- CaAg2Zn2 in I4/mmm, V_Ag[0] defect, 25-atom simulation cell, with respect to the elemental phases: HSE06 (remark: doubtful: it includes the strain energy of another functional's geometry) E_form 0.37 eV
- Ga4AlP4Sb in Cm, (010) surface, 5.9 Å film: PBEsol theoretical VBM–CBM gap 0.19 eV
- TiPdSi(10-10) surface in P-62m, 3.7 Å thick film: r²SCAN+SOC E_surf 2.14 J/m²
- ordered Ba0.5Sr0.5Zn in R3m, V_Ba[0] defect, supercell of 28 atoms: r2SCAN average outward breathing displacement of the defect's nearest neighbours 0.002 Å, greatest distance moved by any host atom 0.090 Å
- Zr2MoGe2 in P4/mbm, (100) surface, 6.8 Å film: HSE06 (remark: doubtful: it includes the strain energy of another functional's geometry) E_surf 2.51 J/m²
- Cu3Ge in P63/mmc, N_i[0] defect, supercell of 24 atoms: PBEsol DOS within ~0.4 eV of EF 0.291 states/eV per atom
- Si2GeSn in P2/m, (100) surface, 6.7 Å film, hydrogen-capped: r2SCAN electron affinity χ 3.89 eV
- MgZn5S2Se4 in Cm, neutral Zn vacancy (site 3 of 5), 24-atom cell: r2SCAN (remark: doubtful: the moment doesn't fit the electron count, so bands are partly filled on this k-mesh) total spin magnetic moment of the cell 1.462 μB, maximum atom-resolved spin moment 0.234 μB
- CoTeI in P21/m: SevenNet-0 (machine-learned potential) (remark: doubtful: it includes the strain energy of another functional's geometry) ΔHf -0.18 eV per atom
- NbPd2, (110) thin film, t ≈ 9 Å, outermost Nb atoms replaced with Hf: PBEsol mean nearest-neighbor separation 2.680 Å, thickness d from the bottommost to the topmost atom 7.136 Å, distance from a substituted site to the nearest host atom in the film 2.727 Å
- EuCl2 in Pnma, neutral Cl vacancy (12-fold site), 24-atom cell: HSE06 (remark: doubtful) theoretical max. energy gap near EF 1.591 eV
- Sr2CaSnTe4 in P2/m, Bi_Sn defect, on 1 of 4 sublattice sites: r2SCAN a-axis lattice constant 7.995 Å, unit cell dimension b 4.697 Å, c lattice constant 8.025 Å, doped-site bond distance d_avg, averaged over the 6 nearest neighbours 3.251 Å, per-atom volume change ΔV/V0 0.568 %
- MgTaRuIr(110) surface in F-43m, 11.0 Å thick film: PBEsol work function φ 4.49 eV
- InAl2P2Sb(100) surface in I-4m2, 6.2 Å thick film: LAK electron affinity χ 4.72 eV
- TaPt2S2Se4 in Cm, sheet, 1 layer: r²SCAN+D3(BJ) ΔHf -0.50 eV per atom
- TiMo11 in Cmmm, (010) surface, 13.2 Å film: EAM (force field) E_surf 2.19 J/m²
- ErCo2Si2 in I4/mmm: PBEsol ΔHf -0.86 eV per atom
- AuSnSbTe3 in P21/m: HSE06 theoretical lowest direct band-gap energy E_dir 1.059 eV
- Mg4AuZn3(10-10) surface in R-3m, 4.0 Å thick film: r2SCAN E_surf 0.97 J/m²
- InAlTe3 in P21/c: HSE03 theoretical VBM–CBM gap 1.26 eV
- PtAl3(100) surface in Pnma, 13.7 Å thick film: HSE12s (remark: doubtful: it includes the strain energy of another functional's geometry) E_surf 1.66 J/m²
- Mg2SiO4 in Fddd, Ga_Si defect, on 1 of 4 sublattice sites: EV93 theoretical max. energy gap near EF 4.429 eV, theoretical energy gap between occupied and unoccupied states 0.000 eV; vs experiment: undoped Mg2SiO4 (forsterite, Pnma): band gap 8.7 eV (300 K, normal-incidence specular reflectance)
- Ta2WMoO11 in R3m: rVV10 average electron effective mass 0.73 m_0
- Ta2NbRu3GeSi2 in Amm2: PET-MAD-S 1.6 (machine-learned potential) ΔHf -0.58 eV per atom
- Pt3Ag2 in R-3m: TM (remark: doubtful: it includes the strain energy of another functional's geometry) ΔHf -0.02 eV per atom
- ScPt2Zn2Ga2(0001) surface in R-3m, 20.7 Å thick film: LDA (remark: doubtful: it includes the strain energy of another functional's geometry) E_surf 1.55 J/m²
- La2Zn3Al6 in P-62m, (10-10) surface, 6.7 Å film: PBEsol DOS within ~0.2 eV of EF 0.706 states/eV per atom
- In3AlSb4 in P3m1, (11-20) surface, 11.3 Å film: HSE03 theoretical VBM–CBM gap 1.29 eV
- La3GeS2 in Immm: PBEsol average volume per atom 26.2 Å³ per atom
- Ir2PtCuAl8 in P422: LDA DOS within ~0.4 eV of EF 0.423 states/eV per atom
- Mg2C3(010) surface in C2/m, 7.0 Å thick film: N12 E_surf 0.69 J/m²
- NbSe2H in R3m: HSE06+D3 mass density 6.308 g cm⁻³, mean nearest-neighbor separation 2.287 Å, mean Nb–neighbor distance (3 nearest neighbors) 1.956 Å